First-principles data

r²SCAN+rVV10 run on C22H26CdN8O6 in P-1 finished: minimum nitrogen–hydrogen bond distance d_min = 1.02 Å, minimum carbon–hydrogen bond distance d_min = 1.08 Å, minimum oxygen–nitrogen bond distance d_min = 1.24 Å, minimum carbon–nitrogen bond distance d_min = 1.32 Å, minimum cadmium–nitrogen bond distance d_min = 2.28 Å
DFT-r2SCAN run on cubic K4CuMg3F12 in Im-3m, cubic finished: minimum magnesium–fluorine bond distance d_min = 1.98 Å, minimum copper–fluorine bond distance d_min = 2.02 Å, minimum potassium–fluorine bond distance d_min = 2.83 Å
DFT-r2SCAN run on monoclinic Nd3VO4Se3 in Pm, monoclinic finished: minimum vanadium–oxygen bond distance d_min = 1.98 Å, minimum neodymium–oxygen bond distance d_min = 2.34 Å, closest Se–Se contact distance = 2.48 Å, minimum vanadium–selenium bond distance d_min = 2.49 Å
DFT-r2SCAN run on orthorhombic Sc5Pt2 in Ibam, orthorhombic finished: minimum scandium–platinum bond distance d_min = 2.65 Å
DFT-r2SCAN run on cubic NbRhCu4 in F-43m, cubic finished: closest Cu–Cu contact distance = 2.37 Å, minimum niobium–copper bond distance d_min = 2.79 Å, minimum rhodium–copper bond distance d_min = 2.79 Å
DFT-r2SCAN run on hexagonal ZrTiSn in P-62m, hexagonal finished: minimum titanium–tin bond distance d_min = 2.72 Å, minimum zirconium–tin bond distance d_min = 2.99 Å
DFT-r2SCAN run on Ca4C3S in P1 finished: closest C–C contact distance = 1.33 Å, minimum calcium–carbon bond distance d_min = 2.47 Å, minimum calcium–sulfur bond distance d_min = 2.74 Å
DFT-r2SCAN run on orthorhombic Sr2Ni3N2 in Cmce, orthorhombic finished: minimum nickel–nitrogen bond distance d_min = 1.77 Å, minimum strontium–nitrogen bond distance d_min = 2.64 Å
r²SCAN+rVV10 run on monoclinic BaIn3Bi4 in C2/m, monoclinic finished: closest In–In contact distance = 2.94 Å, minimum indium–bismuth bond distance d_min = 2.97 Å, minimum barium–bismuth bond distance d_min = 3.76 Å
DFT-r2SCAN run on tetragonal UNi2As2 in P4/nmm, tetragonal finished: minimum nickel–arsenic bond distance d_min = 2.33 Å, minimum uranium–nickel bond distance d_min = 3.09 Å
DFT-r2SCAN run on triclinic Pd2Sn8Sb in P1, triclinic finished: minimum palladium–tin bond distance d_min = 2.71 Å, minimum tin–antimony bond distance d_min = 2.88 Å
r²SCAN+rVV10 run on monoclinic Rb2HgTeS in P21/m, monoclinic finished: minimum mercury–sulfur bond distance d_min = 2.40 Å, minimum mercury–tellurium bond distance d_min = 2.82 Å, minimum rubidium–sulfur bond distance d_min = 3.19 Å
DFT-r2SCAN run on Y2Mg2Co in C2/c finished: minimum magnesium–cobalt bond distance d_min = 2.65 Å, minimum yttrium–cobalt bond distance d_min = 2.76 Å
r²SCAN+rVV10 run on hexagonal Ba3AsP2 in P-62m, hexagonal finished: closest P–P contact distance = 2.31 Å, closest As–As contact distance = 2.45 Å, minimum barium–phosphorus bond distance d_min = 3.18 Å, minimum barium–arsenic bond distance d_min = 3.31 Å
DFT-r2SCAN run on tetragonal BaSrScO4 in I4mm, tetragonal finished: minimum scandium–oxygen bond distance d_min = 2.06 Å, minimum barium–oxygen bond distance d_min = 2.51 Å, minimum strontium–oxygen bond distance d_min = 2.56 Å
DFT-r2SCAN run on tetragonal Ni3Rh2 in I4/mmm, tetragonal finished: closest Ni–Ni contact distance = 2.49 Å, minimum nickel–rhodium bond distance d_min = 2.57 Å